Computed values

Q: What does r²SCAN give for LaIrPdGe₂ (space group P4/nmm, #129)?
A: The minimum Ir–Ge interatomic distance is 2.50 Å, the minimum Pd–Ge interatomic distance is 2.52 Å and the minimum La–Pd interatomic distance is 3.25 Å.

Task: estimate the r²SCAN result for La₂Pt₁₅Ag₂ (space group R3̄m, #166).
Answer: smallest silver–silver separation d_min 2.65 Å, smallest platinum–platinum separation d_min 2.67 Å and minimum La–Pt interatomic distance 3.21 Å

Q: What does r²SCAN give for RaIr2O6 (space group P-31m)?
A: The minimum Ir–O interatomic distance is 1.96 Å and the minimum Ra–O interatomic distance is 2.77 Å.

Task: estimate the r²SCAN result for SrCu₄Sb₂ (space group R3̄m, #166).
Answer: smallest copper–copper separation d_min 2.60 Å, minimum Cu–Sb interatomic distance 2.60 Å and minimum Sr–Sb interatomic distance 3.31 Å

Q: What does r²SCAN give for Ra2SrIrO6 (space group Fm-3m)?
A: The minimum Ir–O interatomic distance is 1.93 Å, the minimum Sr–O interatomic distance is 2.40 Å and the minimum Ra–O interatomic distance is 3.07 Å.

Task: estimate the r²SCAN result for K₂CdPt₂O₆ (space group C2/m, #12).
Answer: minimum Pt–O interatomic distance 2.05 Å, minimum Cd–O interatomic distance 2.26 Å and minimum K–O interatomic distance 2.65 Å

Task: estimate the r²SCAN result for HgTcF₅ (space group C2/c, #15).
Answer: minimum Tc–F interatomic distance 1.91 Å and minimum Hg–F interatomic distance 2.59 Å

Task: estimate the r2SCAN+U result for NaUBrCl₄ (space group C2/m, #12).
Answer: minimum U–Cl interatomic distance 2.57 Å, minimum Na–Cl interatomic distance 2.73 Å and minimum U–Br interatomic distance 2.88 Å

Task: estimate the r2SCAN+U result for KEuMnO₃ (space group Cmcm, #63).
Answer: minimum Mn–O interatomic distance 1.94 Å, minimum Eu–O interatomic distance 2.34 Å and minimum K–O interatomic distance 2.88 Å

Q: What does r2SCAN+rVV10 give for Cs₃RuO₃ (space group Cmcm, #63)?
A: The minimum Ru–O interatomic distance is 1.80 Å and the minimum Cs–O interatomic distance is 2.94 Å.

Task: estimate the r²SCAN result for HgHfF₆ (space group R3̄, #148).
Answer: minimum Hf–F interatomic distance 2.00 Å and minimum Hg–F interatomic distance 2.30 Å

Q: What does r2SCAN+rVV10 give for FeTa₂S₄ (space group P3̄m1, #164)?
A: The minimum Fe–S interatomic distance is 2.45 Å and the minimum Ta–S interatomic distance is 2.46 Å.

Q: What does r²SCAN give for BiSc₂OsO₈ (space group Cmmm, #65)?
A: The minimum Os–O interatomic distance is 1.89 Å, the minimum Sc–O interatomic distance is 2.04 Å and the minimum Bi–O interatomic distance is 2.12 Å.

Task: estimate the r²SCAN result for Tb₃Co₂Ge₃ (space group Cmcm, #63).
Answer: minimum Co–Ge interatomic distance 2.38 Å and minimum Tb–Ge interatomic distance 2.92 Å

Task: estimate the r2SCAN+rVV10 result for MgSb₄Se₇ (space group C2/m, #12).
Answer: minimum Sb–Se interatomic distance 2.62 Å and minimum Mg–Se interatomic distance 2.64 Å

Q: What does r²SCAN give for Ni₄Zn₃Al (space group P4/mmm, #123)?
A: The minimum Ni–Al interatomic distance is 2.46 Å and the minimum Ni–Zn interatomic distance is 2.48 Å.

Q: What does r2SCAN+U+rVV10 give for Mn2VBr6 (space group C2/m)?
A: The minimum V–Br interatomic distance is 2.65 Å and the minimum Mn–Br interatomic distance is 2.69 Å.

Q: What does r2SCAN+rVV10 give for Cs6YS4 (space group P63mc)?
A: The minimum Y–S interatomic distance is 2.60 Å and the minimum Cs–S interatomic distance is 3.52 Å.

Q: What does r²SCAN give for Sr₂LaPd₂ (space group P4/mbm, #127)?
A: The smallest palladium–palladium separation d_min is 2.82 Å, the minimum La–Pd interatomic distance is 3.09 Å and the minimum Sr–Pd interatomic distance is 3.31 Å.

Task: estimate the r²SCAN result for Y₅Ni₂Se₂ (space group Cmce, #64).
Answer: smallest nickel–nickel separation d_min 2.78 Å, minimum Y–Ni interatomic distance 2.86 Å and minimum Y–Se interatomic distance 3.03 Å

Q: What does r²SCAN give for RuIr₇ (space group Fm3̄m, #225)?
A: The smallest iridium–iridium separation d_min is 2.71 Å and the minimum Ru–Ir interatomic distance is 2.71 Å.

Q: What does r2SCAN+rVV10 give for AcPSe (space group I4mm, #107)?
A: The smallest phosphorus–phosphorus separation d_min is 2.26 Å and the minimum Ac–Se interatomic distance is 3.08 Å.

Task: estimate the r²SCAN result for Sc₅RuAl₄ (space group P4/mmm, #123).
Answer: minimum Sc–Ru interatomic distance 2.78 Å and minimum Sc–Al interatomic distance 2.91 Å

Task: estimate the r²SCAN result for TiNbIn (space group C2/m, #12).
Answer: minimum Ti–Nb interatomic distance 2.77 Å and minimum Nb–In interatomic distance 2.95 Å

Task: estimate the r²SCAN result for SrNiPt (space group P6̄m2, #187).
Answer: minimum Ni–Pt interatomic distance 2.39 Å and minimum Sr–Ni interatomic distance 3.24 Å

Q: What does r²SCAN give for NaLi2CoH6 (space group P-3m1)?
A: The minimum Co–H interatomic distance is 1.53 Å, the minimum Li–H interatomic distance is 1.90 Å and the minimum Na–H interatomic distance is 2.26 Å.

Task: estimate the r²SCAN result for VIrAl₂ (space group Fm3̄m, #225).
Answer: minimum Ir–Al interatomic distance 2.63 Å and minimum V–Al interatomic distance 2.63 Å

Task: estimate the r²SCAN result for RuRh₂Ga₄ (space group I4/mmm, #139).
Answer: minimum Rh–Ga interatomic distance 2.57 Å and minimum Ru–Ga interatomic distance 2.57 Å

Task: estimate the r²SCAN result for RhIr₃Si₄ (space group Pm, #6).
Answer: minimum Rh–Si interatomic distance 2.39 Å and minimum Ir–Si interatomic distance 2.40 Å

Q: What does r²SCAN give for Cr₄Mn₂Ga₃N₃ (space group C2/c, #15)?
A: The minimum Cr–N interatomic distance is 1.98 Å, the minimum Mn–N interatomic distance is 2.10 Å and the minimum Mn–Ga interatomic distance is 2.66 Å.

Q: What does r2SCAN+rVV10 give for CsKSiTeS₂ (space group C2/m, #12)?
A: The minimum Si–S interatomic distance is 2.07 Å, the minimum Si–Te interatomic distance is 2.46 Å, the minimum K–S interatomic distance is 3.22 Å and the minimum Cs–S interatomic distance is 3.52 Å.

Task: estimate the r²SCAN result for SrNi₂Zn₂ (space group Fddd, #70).
Answer: minimum Ni–Zn interatomic distance 2.37 Å and minimum Sr–Ni interatomic distance 3.06 Å